Simulation summary

* TaRbCl6 in R-3m: HSEsol calculated energy gap 3.79 eV
* MnSe in P6_3/mmc: HSE06 (remark: not the ground state; doubtful: it relaxed to a cell whose proportions differ from the given one's by over 8%) magnetic moment 2.50 Bohr magnetons per atom
* Ba2Au3Al4As in P-4m2: r2SCAN single-crystal elastic constant C33 98.47 GPa, single-crystal elastic constant C44 31.59 GPa, Poisson's ratio (Voigt–Reuss–Hill average) 0.320, longitudinal sound velocity vl (polycrystalline) 3.768 km s⁻¹, vt (polycrystal) 1.938 km s⁻¹, Debye temperature ΘD from the average sound velocity 228.1 K
* BiSc5Se4 in Immm: PET-OMat-S (machine-learned potential) incompressibility 73 GPa
* Mo2SSe3 in Pmn21: GFN1-xTB (tight binding) (remark: doubtful: it relaxed to a cell whose proportions differ from the given one's by over 8%) volume per atom 19.6 Å³ per atom
* BaHfAs2O8 in C2/m: LDA electron effective mass 0.48 mₑ
* GeMg4O5 in I4/mmm, under 15 GPa pressure: PBEsol volume per atom 9.4 Å³ per atom
* Lu2Sr2BaO6 in I4/mmm, keeping the BaSr2Sc2O6 lattice: HSE06 electron effective mass 1.01 mₑ
* Cd7Se3Te4 in R3m, under +3.6% shear between [1-100] and [0001]: r2SCAN mean nearest-neighbor separation 2.727 Å, shortest bond length from Te to its first coordination sphere 2.797 Å, longest Te bond length in the first coordination shell 2.840 Å
* C16H28CuN2O2 in C2/c, ε_biax = -2.25% in the (100) plane: HSE06+D3 calculated energy gap 2.85 eV
* W5NbTa4 in P4/mmm: mBEEF ΔEf -0.10 eV atom⁻¹
* SnCd2Ag4GeS8 in Pm, under 3 GPa pressure: HSE06 calculated Eg^dir 1.697 eV